DFT results

Crystal; Theory; Minimum adatom–H distance at the TS of the lowest-barrier hop [Å]; Transition-state height above the clean surface's topmost atom, for the lowest-barrier hop [Å]; Bader charge at the saddle point of the lowest-barrier hop [e]; abs(μ_spin) on the adatom (Hirshfeld, easiest-hop saddle) [Bohr magnetons]
isolated Mg adatom on the 4H SiC(0001) surface in which each top Si atom carries a single H; r2SCAN+rVV10; 3.18; 3.16; 0.04; 0.00